DFT results

formula, space group, method, ρλ along the worst axis [×10⁻¹⁶ Ω m²]
La₃Cu₄Ge₄, "Immm, orthorhombic", r2SCAN, 43.3
Pd9Cu2In, P4/mmm, r2SCAN, 13.9